First-principles data

- Al₂SiO₅ (amorphous), reaction Si-O + NH3 → Si-NH2 + H-O of one molecule with one Si-O bond, at one 1.61 Å bond picked as typical, with the attacked Si bonded to 4 O, and the leaving O to 1 Si and 1 Al at an angle of 150° to the bond: r2SCAN on r2SCAN+rVV10 geometries (remark: the same calculation in r2SCAN+rVV10 missed its lab check on reaction energies; a learned potential made the glass; other bonds change too; the search is unsure in glasses with a metal; the attacked bond doesn't fully break) overall reaction energy from the free gas molecule and guest-free glass to the product (negative if downhill) 1.80 eV
- amorphous InGaZnO_x (In/Ga/Zn molar ratio 3/1/2), O atom (bonded to 1 In, 1 Ga and 2 Zn at 1.85 to 2.11 Å), defect-free, quenched sample 4: HSE06 on r2SCAN geometries (remark: such values missed their lab check; a learned potential made the glass) C_Q(¹⁷O) 2.79 MHz
- Dy-doped tetragonal (P42/nmc) HfO₂ with Dy on 6.25% of cation sites and compensating vacancies on 1.56% of O sites, stress-free, one quasi-random Hf30Dy2O63 cell: DFT-PBEsol (remark: the same calculation in r2SCAN+rVV10 missed its lab check) total energy relative to the ferroelectric orthorhombic phase (Pca21) 37.1 meV per formula unit
- hydroxylated α-Al₂O₃(0001) termination with 15.3 μ-OH/nm², Zn atom (in C2H5Zn; bonded to C, and to 3 O of the surface) of the adsorbed product of the step O-H* + ZnEt2 → O-ZnEt* + C2H6, coverage 0.73 per nm²: PBEsol ΔSCF on r2SCAN+rVV10 geometries (remark: not checked against measurements; the product may have lower forms) core-level Zn 2p3/2 binding-energy shift (relative to Zn bonded to 2 C in gaseous ZnEt2) -2.81 eV
- ZrO₂ (amorphous), reaction Zr-O + H2 → Zr-H + H-O of one molecule with one Zr-O bond, at one 2.07 Å bond picked for a low transition state, with the attacked Zr bonded to 6 O, and the leaving O to 3 Zr at angles of 126° and 129° to the bond: PBE0-D3(BJ) on r2SCAN+rVV10 geometries (remark: the same calculation in r2SCAN+rVV10 missed its lab check on reaction energies; a learned potential made the glass; other bonds change too; the search is unsure in glasses with a metal; the attacked bond doesn't fully break) overall reaction energy from the free gas molecule and guest-free glass to the product (negative if downhill) 0.56 eV
- GaN (10-10) surface, otherwise clean, reaction CH3* → CH2* + H* (decomposition of an adsorbed fragment; the group's H moves to a surface N atom that is three or more bonds from its site, and its C atom bonds to a surface Ga atom that is two bonds from its site) at two bonded surface atoms (Ga-CH3 and N-H), 1.32 nm² cell: transition-state theory on r2SCAN+rVV10 (remark: this method missed its lab check on barriers) log₁₀ of the first-order rate constant for barrier crossing at 700 °C, in s⁻¹ 1.0, log₁₀ of the first-order rate constant for barrier crossing at 900 °C, in s⁻¹ 3.0, log₁₀ of the first-order rate constant for barrier crossing at 1100 °C, in s⁻¹ 4.3
- aqueous [Co(NO2)(H2O)4]⁺, distorted octahedral, quartet, ligand bound by 2 O; ligand, in any protonation state: nitrite: ωB97M-V/SMD//B3LYP-D4 with no outer waters ligand O–Co Wiberg bond order 0.18, minimum Co–water Wiberg bond order 0.15, WBI_max(Co–OH₂) 0.17
- the Σ83 (119)[1-10] symmetric tilt grain boundary in rock-salt TiN: DFT (r2SCAN) (remark: not checked against measurements) ideal work of separation 1.55 J/m^2